Computed values

NiMnCr2O6 in R3, rhombohedral by r²SCAN+U -> largest site-resolved magnetic moment 2.81 μ_B, min(E_non-FM) − E_FM -39 meV per magnetic atom
Cs3MnF6 in I4/mmm by r²SCAN+U (remark: the magnetic order is undecided) -> largest site-resolved magnetic moment 3.30 μ_B, volume magnetization μ_0M 0.22 T, min(E_non-FM) − E_FM 0.0 meV per magnetic atom